r²SCAN+DMFT at 600 K with a fixed double counting run on yttrium molybdenum selenide (YMo6Se8) in R-3 finished: magnetic-ion character at the poorer band edge in DMFT, set to 0 if gapless or if a wide band determines the gap = 0.00 %
r²SCAN run on calcium lanthanum oxide (Ca2La2O5) in P21/c finished: theoretical band gap = 3.46 eV
r²SCAN run on Li4Ba2Fe2Al2As5P in Pmm2 finished: magnetic moment per atom = 0.00 μ_B/atom
r²SCAN+rVV10 run on thallium tin sulfide (Tl4SnS3) in P21/c finished: compression modulus = 22 GPa
PBEsol run on Cs2ErInBr6 in P21/c finished: PBEsol bandgap without the f bands for the valence state in the Hubbard-I approximation = 2.9 eV
r²SCAN run on vanadium nickel hydride (V2NiH6) in I4/mmm finished: enthalpy of formation = -0.16 eV per atom
PET-OMat, harmonic, on a structure that the potential relaxed and DFT didn't run on PbZr3O2 in Pc finished: lowest zone-center optical phonon frequency (MLIP, imaginary shown as negative) = 11 cm^-1, ML-potential frequency of the top Gamma-point phonon excluding the LO shift = 791 cm^-1, phonon ω_min over cell-doubling q (ML potential, < 0 if imaginary) = -2 cm^-1, maximum phonon frequency (machine-learning potential) = 791 cm^-1
r²SCAN run on ScGa3O6 in P21/m finished: theoretical band gap = 3.54 eV